{"compound": "cubic GeTe(110)/cubic BN(110) stack", "method": "r2SCAN+rVV10", "work of separation [J/m^2]": 0.30, "minimum interfacial distance [Å]": 3.35, "interfacial dipole energy [eV]": 0.04}
{"compound": "I-42d CdSnP2(101) on I-42d AgInS2(101), fit 2", "method": "r2SCAN+rVV10", "remark": "this method missed its lab check", "VBM of CdSnP₂ relative to AgInS₂ [eV]": 0.26, "CBM of CdSnP₂ relative to AgInS₂ [eV]": 0.31}
{"compound": "TiAl(101) on MgO(110) (rock salt structure)", "method": "r2SCAN+rVV10", "remark": "this method failed a lab check: a work of adhesion's change between two substrates", "work of separation [J/m^2]": 2.00, "adhesion work (no more than twice the surface energy of the metal) [J/m^2]": 2.00, "contact angle [deg]": 91}
{"compound": "LaCu2 on 4H-SiC(0001)", "method": "r²SCAN", "energy per unit interface area [J/m^2]": 1.29}
{"compound": "a-HfO₂/largely disordered CdHf interface, with 7 interfacial O atoms per nm²", "method": "r2SCAN with HSE06 band edges", "remark": "a learned potential made the glass; doubtful", "φ_Bp [eV]": 4.221}
{"compound": "a-Ta₀.₈La₀.₂O₂.₃ on a 4H-SiC substrate", "method": "r²SCAN", "remark": "a learned potential made the glass", "density of the insulating layer [g/cm^3]": 6.934, "optical permittivity of the dielectric": 3.995}
{"compound": "GaSb(100)/InP(100) interface, lattice match 2", "method": "HSE", "VBM of GaSb relative to InP [eV]": 1.06}
{"compound": "a-Si₀.₇B₀.₃O₀.₄₁N₀.₉₆ on a 4H-SiC substrate", "method": "r2SCAN with hybrid band edges", "remark": "a learned potential made the glass; this method failed a lab check: barrier for electrons", "conduction-edge offset (Si₀.₇B₀.₃O₀.₄₁N₀.₉₆ relative to 4H-SiC) [eV]": 2.341}